Calculated properties

Calculations on Ba2SiGeTe6 in P-1 (P-1 atomic arrangement with 0% mixed pairs) with r2SCAN yield a theoretical density of 4.972 g/cm^3, a mean nearest-neighbour distance of 2.739 Å, a cell length a of 9.696 Å, a b-axis length of 9.806 Å and a unit-cell edge length c of 10.17 Å. Calculations on BaAg2 in Imma (at the lattice parameters of BaZn2) with r²SCAN+rVV10 yield an average DOS within approximately ±0.4 eV of the Fermi level of 0.442 states/eV per atom.